Simulation summary

Crystal  Symmetry  Theory  Mean atoms-in-molecules (AIM) charge on Sc [e]  Mean atoms-in-molecules (AIM) charge on Hf [e]  Mean atoms-in-molecules (AIM) charge on Zn [e]
ScHfZn  I4mm  r²SCAN  1.28  -0.07  -1.20